DFT results

When CrZn12 [Im-3] is calculated with SevenNet-l3i5 (machine-learned potential) (remark: not the ground state), the longitudinal wave velocity of the polycrystalline aggregate is 3.454 km/s, the vt (polycrystal) is 1.337 km/s and the Debye temperature derived from elastic moduli is 181.5 K. We ran HSE06 on tetragonal Ni9GeSb2 [P4/mmm] and found that its density of electronic states g(E) within roughly 0.4 eV on either side of the Fermi level is 0.430 states/eV per atom. We ran PET-OMat-S (machine-learned potential) on orthorhombic NbWAgCu [Pmm2] (remark: without LO-TO splitting) and found that its top zone-centre optical mode is 237 1/cm. We ran r2SCAN on Mg4SnO5 [I4] and found that its ΔHf is -2.48 eV atom⁻¹.